Calculated properties

GGA-PBEsol predicts that Ti2ZnGe in I4/mmm has an atomic volume of 14.8 Å³ per atom.
r²SCAN predicts that NiAg4 in I4/m has a ΔEf of 0.17 eV per atom.
BEEF-vdW predicts that Ca4Cd4Si3Ge in I4mm has a calculated VBM–CBM gap of 0.00 eV.
B3PW91 gives CsTaOCl4 in C2 a calculated VBM–CBM gap of 4.67 eV.
GGA-PBEsol predicts that LiGeNO in R3m has a ΔEf of -1.22 eV per atom.
rVV10 predicts that C3BrN in P21/m (remark: doubtful: it relaxed to a cell whose proportions differ from the given one's by over 8%) has a lowest ω_opt(Γ) (< 0 if imaginary) of 39.85 1/cm.
PBEsol+DMFT gives Nb2Se5 in C2/m a calculated VBM–CBM gap of 0.00 eV.
GGA-PBEsol predicts that MgZn2In2Se6 in P1 ((100)-plane biaxial strain: -2%) has a calculated Eg^dir of 0.841 eV.